Computed values

amorphous InGaZnO4 (cooled at 3 K/ps), Ga atom (neighbours O at 1.81, 1.81 and 1.87 Å; nearest metal Zn at 2.82 Å; 1.55 Å from the defect) with the most spin in its sphere at an O vacancy (charge +1; the missing O was bonded to 2 In, 1 Ga and 1 Zn; nearest metals Ga at 1.5 Å, Zn at 2.0 Å, In at 2.1 Å, In at 2.6 Å and Zn at 3.3 Å) by HSE06 on r2SCAN geometries (remark: not checked against measurements; a learned potential made the glass; this method's Ga and In couplings were 30 to 70% too small in two measured radicals; the isotropic part lacks core polarization; this form is never the stable one in HSE06) → isotropic hyperfine parameter for ⁶⁹Ga 1118 MHz, smallest-magnitude principal value of the ⁶⁹Ga hyperfine tensor 1062 MHz, ⁶⁹Ga hyperfine coupling Ayy (intermediate-magnitude principal value) 1065 MHz, ⁶⁹Ga hyperfine tensor eigenvalue of greatest magnitude 1228 MHz
amorphous-phase Ga2O3, Ga atom (neighbours O at 1.88, 1.89, 1.90, 2.01 and 2.09 Å; nearest metal Ga at 2.80 Å; 4.26 Å from the defect) at an O vacancy (charge +1; the missing O was bonded to 2 Ga; nearest metals Ga at 1.8 Å, Ga at 1.9 Å, Ga at 2.6 Å, Ga at 3.6 Å and Ga at 3.6 Å) by HSE06 on r2SCAN geometries (remark: not checked against measurements; a learned potential made the glass; the structure isn't a minimum in HSE06; this method's Ga and In couplings were 30 to 70% too small in two measured radicals; the isotropic part lacks core polarization; this form is never the stable one in HSE06) → isotropic hyperfine parameter for ⁶⁹Ga 24.8 MHz, smallest-magnitude principal value of the ⁶⁹Ga hyperfine tensor 23.5 MHz, ⁶⁹Ga hyperfine coupling Ayy (intermediate-magnitude principal value) 23.6 MHz, ⁶⁹Ga hyperfine tensor eigenvalue of greatest magnitude 27.5 MHz
amorphous Ga-Zn oxide (Ga:Zn = 5:1), Ga atom (neighbours O at 1.85, 1.86, 1.86 and 1.87 Å; nearest metal Ga at 3.11 Å; 1.67 Å from the defect) at an O vacancy (charge +1; the missing O was bonded to 2 Ga and 1 Zn; nearest metals Ga at 1.7 Å, Ga at 2.5 Å, Zn at 2.8 Å, Ga at 3.4 Å and Ga at 3.6 Å) by r²SCAN (remark: not checked against measurements; a learned potential made the glass; it may ionize in a larger cell; this method's Ga and In couplings were 30 to 70% too small in two measured radicals; the isotropic part lacks core polarization; this form is never the stable one in HSE06) → isotropic hyperfine parameter for ⁶⁹Ga 257 MHz, smallest-magnitude principal value of the ⁶⁹Ga hyperfine tensor 252 MHz, ⁶⁹Ga hyperfine coupling Ayy (intermediate-magnitude principal value) 252 MHz, ⁶⁹Ga hyperfine tensor eigenvalue of greatest magnitude 267 MHz
gallium zinc oxide (amorphous, 1 Ga per 1 Zn), Ga atom (neighbours O at 1.85, 1.86, 1.87 and 1.88 Å; nearest metal Zn at 3.00 Å; 4.25 Å from the defect) at an O vacancy (charge +1; the missing O was bonded to 2 Ga and 2 Zn; nearest metals Ga at 1.7 Å, Zn at 2.0 Å, Ga at 2.5 Å, Zn at 2.7 Å and Zn at 2.9 Å) by HSE06 on r2SCAN geometries (remark: not checked against measurements; a learned potential made the glass; this method's Ga and In couplings were 30 to 70% too small in two measured radicals; the isotropic part lacks core polarization; this form is never the stable one in HSE06) → isotropic hyperfine parameter for ⁶⁹Ga 106 MHz, smallest-magnitude principal value of the ⁶⁹Ga hyperfine tensor 102 MHz, ⁶⁹Ga hyperfine coupling Ayy (intermediate-magnitude principal value) 102 MHz, ⁶⁹Ga hyperfine tensor eigenvalue of greatest magnitude 115 MHz
indium gallium oxide (amorphous, 1 In per 5 Ga), metal with the most spin at an O vacancy (charge +1) by LAK on r2SCAN geometries (remark: not checked against measurements; a learned potential made the glass; the isotropic part lacks core polarization; such forms are almost never the stable ones; some sites may ionize in a larger cell; some sites aren't minima in HSE06) → isotropic ⁶⁹Ga hyperfine coupling (mean over 21 sites where that is Ga) 2146 MHz, isotropic ⁶⁹Ga hyperfine coupling (lowest of 21 sites where that is Ga) 1114 MHz, isotropic ⁶⁹Ga hyperfine coupling (highest of 21 sites where that is Ga) 4158 MHz, scatter (1σ) of the isotropic ⁶⁹Ga hyperfine coupling (over 21 sites where that is Ga) 862 MHz, isotropic ⁶⁹Ga hyperfine coupling (mean over the 18 sites where it's bonded to 3 O) 2230 MHz, isotropic ⁶⁹Ga hyperfine coupling (mean over the 3 sites where it's bonded to 4 O) 1643 MHz